Simulation summary

crystal  symmetry  method  result
Mn₅Al₈  #217  r2SCAN meta-GGA  average energy of a set of vacancies 1.16 eV
Al₂Ti₅N₃  #166  r2SCAN meta-GGA  enthalpy of formation -1.42 eV/atom